First-principles data

Task: estimate the DFT (PBEsol) result for GaB2P2Sb in P3m1.
Answer: elastic constant C44 72.84 GPa, Poisson's ratio (Hill average) 0.206, Vickers hardness (empirical estimate) 11.96 GPa, longitudinal speed of sound in a polycrystal 6.791 km/s, transverse speed of sound in a polycrystal 4.133 km/s and elastic Debye temperature 534.8 K